DFT (PBEsol) gives the band of the Si-H stretch of SiH bonded to three Si (3 modes per cell) at the reacting site before the step Si-H* + Hf(NEtMe)4 → Si-Hf(NEtMe)3* + HNEtMe on H-terminated Si(100)-(2×1) (one H per dimer atom) (1.2 nm² cell) a harmonic freq. (intensity-weighted avg.) of 2096 cm^-1.

DFT (PBEsol) predicts that the band of the skeletal bend at Si bonded to C and three O (mixed with the antisymmetric Si-O stretch of O bonded to C and Si; one mode per cell) at the reacting site after the step O-H* + Si(nPr)(OMe)3 → O-Si(nPr)(OMe)2* + MeOH on a-SiO2 (4.1 OH/nm²) (1.5 nm² cell) (remark: such values missed their lab check in r2SCAN+rVV10; one small patch, and a learned potential made the glass; the product may have lower forms) has an ω_harm of 804 cm^-1.